Computed values

[GFN1-xTB (tight binding)] SnSiGe2 [P3m1], uniaxially strained by +4.5% along [1-100] (remark: without LO-TO splitting): highest Γ-point phonon frequency = 343 cm-1
[r2SCAN meta-GGA] Sc3O [P6_3/mcm]: ρ(300 K) = 45.2 μΩ-cm
[r2SCAN+D3(BJ)-ATM] Zn2Sc3InO8 [R-3m]: calculated minimum direct band gap = 3.647 eV
[PET-OMAD-S (machine-learned potential)] In3GaAl2P6 [Pmm2]: Voigt–Reuss–Hill shear modulus = 34.02 GPa, Young's modulus (Voigt–Reuss–Hill average) = 88.26 GPa, ν_VRH = 0.297, H_V (empirical estimate) = 5.136 GPa, polycrystalline longitudinal elastic wave velocity v_l = 5.443 km s⁻¹, transverse sound velocity v_t of the polycrystalline aggregate = 2.923 km s⁻¹